Within DFT (LDA), TiNi₅ [Cmmm] is found to have a density of states within about 0.2 eV of the Fermi level of 1.026 states/eV per atom.

Within DFT (r2SCAN), TaTiSi3C5 [Cm] (+2% uniaxial strain along [001], other dimensions held) is found to have a density of states within about 0.2 eV of the Fermi level of 0.157 states/eV per atom, an energy relative to the unstrained cell of 5.787 meV/atom and a uniaxial stress, positive in tension of 8.025 GPa.

CaAuLi3 [I4mm] was studied in DFT (PBEsol), where its density of states within about 0.2 eV of the Fermi level equals 0.515 states/eV per atom, its shear modulus (Hill average) equals 10.27 GPa, its Young's modulus (Hill average) equals 26.73 GPa, its elastic constant C11 equals 38.61 GPa, its elastic constant C12 equals 23.93 GPa and its elastic constant C13 equals 14.36 GPa.

Nb2Si2CGe3 [Cmm2] was studied in DFT (LDA), where its density of states within about 0.2 eV of the Fermi level equals 0.621 states/eV per atom.

MgMnSi [P4/nmm] was studied in rVV10, where its density of states within about 0.2 eV of the Fermi level equals 0.554 states/eV per atom, its spin polarisation near the Fermi level equals -9.08 % and its largest spin moment on one atom equals 1.837 μB.

Within DFT (PBEsol), BaMgAg₂Al [I4̄m2] (uniaxial [110] strain of -1%) is found to have a density of states within about 0.2 eV of the Fermi level of 0.562 states/eV per atom, an energy relative to the unstrained cell of 0.227 meV/atom and a uniaxial stress, positive in tension of -0.373 GPa.

CaMgFeGa₂ [P4/mmm] was studied in DFT (r2SCAN) (remark: not the ground state; doubtful), where its density of states within about 0.2 eV of the Fermi level equals 0.366 states/eV per atom.

Within vdW-DF3-opt1, S [Pm-3m] is found to have a density of states within about 0.2 eV of the Fermi level of 0.460 states/eV per atom.

ScTe₄ [P4/mcc] was studied in HSE12s (remark: doubtful), where its density of states within about 0.2 eV of the Fermi level equals 0.294 states/eV per atom.

Within HISS, SrNbS₃ [Pm3̄m] is found to have a density of states within about 0.2 eV of the Fermi level of 0.222 states/eV per atom.

WRu₅Al₄ [P4/mmm] (pressurized to 5 GPa) was studied in DFT (LDA), where its density of states within about 0.2 eV of the Fermi level equals 0.724 states/eV per atom.

Within N12, IrAu5 [C2/m] is found to have a density of states within about 0.2 eV of the Fermi level of 0.561 states/eV per atom, a spin polarisation near the Fermi level of -12.32 % and a largest spin moment on one atom of 0.488 μB.

Within optB88-vdW, ZnInGeAs₃ [Cm] (under biaxial strain of +3% in the (001) plane, other dimensions fixed) is found to have a density of states within about 0.2 eV of the Fermi level of 0.048 states/eV per atom.

Within vdW-DF2, ZrNi₂Zn₃ [P6/mmm] (remark: doubtful: the average over energy may be far from the value at the Fermi level itself, and can even change the other way) is found to have a density of states within about 0.2 eV of the Fermi level of 0.712 states/eV per atom.

Within WC, Mn2Fe5Pt [P4mm] is found to have a density of states within about 0.2 eV of the Fermi level of 1.016 states/eV per atom, a spin polarisation near the Fermi level of 25.01 % and a largest spin moment on one atom of 2.959 μB.

Within DFT (r2SCAN), Hf3Zr3PdSb2 [P-62m] is found to have a density of states within about 0.2 eV of the Fermi level of 0.578 states/eV per atom.